DFT results

Rh2O3 (R-3c), (0001) surface, 14.0 Å film by GGA-PBEsol => computed direct band gap 0.407 eV [experiment: bulk Rh2O3 (III, Pbca): band gap = 1.2 eV]
InN<sub>5</sub>Sc<sub>4</sub> (R-3m), Sc-site Ca (site 2 of 2), Ca doping level: 8.33% by DFT-LDA => computed width of the largest electronic gap close to E<sub>F</sub> 0.482 eV, computed occupied-unoccupied gap 0.000 eV
CoOPtSe (R3m) by GGA-PBE => mean magnitude of the group velocity on the Fermi surface 3.085 10⁵ m/s
Zn6Te2SSe3 (C2) by PBE+D3 => V/N 24 Å^3/atom
(11-20)-oriented CdS<sub>2</sub>Zn surface (P3m1), 7.9 Å thin film by MS2 (remark: doubtful: it includes the strain energy of another functional's geometry) => surface formation energy 0.3 J/m2
AlCoCu, (100) slab, approximately 7 Å thick by GGA-PBEsol (remark: doubtful) => work function Φ 4.4 eV
(010)-oriented GeO<sub>4</sub>Sn surface (Cmmm), 13.1 Å thin film by SevenNet-l3i5 (machine-learned potential) => surface formation energy 0.9 J/m2
(11-20)-oriented CuPt-ordered AlInP<sub>2</sub> surface, 6.0 Å thin film by GGA-PBEsol => average nearest-neighbor distance 2.389 Å, slab thickness between the outermost nuclei 4.614 Å, minimum nearest-neighbour distance 2.330 Å
(110)-oriented L1₀-ordered AgAu surface, 10.3 Å thin film by LDA (VWN) (remark: doubtful: it includes the strain energy of another functional's geometry) => surface formation energy 1.4 J/m2
C<sub>3</sub>Nb<sub>2</sub>Ta (P-3m1), Nb-site Pb, substituted fraction x = 1/8 by optB88-vdW => density of states within about 0.4 eV of the Fermi energy 0.353 states/eV per atom
(11-20)-oriented AlInO<sub>3</sub> surface (R3c), 5.2 Å thin film by GGA-PBE => average nearest-neighbor distance 1.927 Å, slab thickness between the outermost nuclei 4.373 Å, minimum nearest-neighbour distance 1.844 Å
(11-20)-oriented AsBrZn<sub>2</sub> surface (R3m), 6.1 Å thin film by SevenNet-0 (machine-learned potential) => surface formation energy 0.2 J/m2
Co<sub>8</sub>Sn<sub>4</sub>Ti<sub>3</sub>V (Pm-3m) by GGA-PBEsol => ρ 8.826 g/cm³, average nearest-neighbor distance 2.581 Å, unit cell dimension a 5.987 Å, mean interatomic distance between vanadium and its 8 nearest neighbouring atoms 2.569 Å, mean interatomic distance between titanium and its 8 nearest neighbouring atoms 2.601 Å
(110)-oriented O<sub>5</sub>Ta<sub>2</sub> surface (Cmmm), 11.0 Å thin film by MACE-MPA-0 (machine-learned potential) => surface formation energy 0.6 J/m2
(110)-oriented CoMnNi<sub>2</sub> surface (Pmmm), 8.1 Å thin film by MEAM (force field) (remark: not the ground state) => surface formation energy 1.6 J/m2
MoReS<sub>4</sub> (Cm), 2D sheet, layer number N = 1 by DFT-LDA => density of states within about 0.2 eV of the Fermi energy 0.503 states/eV per atom